First-principles data

crystal  symmetry  method  remark  formation enthalpy [eV per atom]
Ag4Pt2InAl  #187  PET-OMAD-S (machine-learned potential)  -  -0.2
YPt2Li  #139  LDA  -  -0.9
MgZn2O3  #71  RPA@r2SCAN  -  -2.1
Pb2BiNbO6  P4/mmm  BEEF-vdW  -  -1.5
BaSbO2Cl  #63  r2SCAN+D3(BJ)-ATM  -  -2.4
MoW3O12  P4  r2SCAN+rVV10  -  -2.3
BaMg4Ga2Sn  #123  HSE06  -  -0.3
MgPtCuGa  F-43m  rVV10+SOC  -  -0.4
GaB2Sb3  #44  r²SCAN  -  0.2
ScRhCuAu  #47  LDA  doubtful: it includes the strain energy of another functional's geometry  -0.6
Ba2Cd2Au4ZnAg  #21  HSE06  -  -0.5
Zr3Pt4Sb4  #121  vdW-DF3-opt1  doubtful: it includes the strain energy of another functional's geometry  -0.9
K2LiIrH6  P-3m1  LDA+SOC  -  -0.6
ZrNi2Cu3  #191  PET-OMat-S (machine-learned potential)  -  -0.2
Cs2NaAlF6  #225  PET-MAD-S 1.6 (machine-learned potential)  -  -3.4
Y3PtAl3Si2  #189  LDA  -  -1.0
CaFe2SiP  #107  HSE06  -  -0.2
Si2Ge3  #166  r²SCAN  -  0.0
CsRb2TcO4  #82  HSE06  doubtful: two programs disagree under PBEsol  -1.5
MgZnAl  #189  revTPSS  -  0.0
Ti5Re3  #123  LDA  -  -0.3
Hf2WGa3  R-3m  LDA  -  -0.4
LaNiAl  #189  SevenNet-0 (machine-learned potential)  -  -0.5
HfTi2Si6  #21  r²SCAN  -  -0.5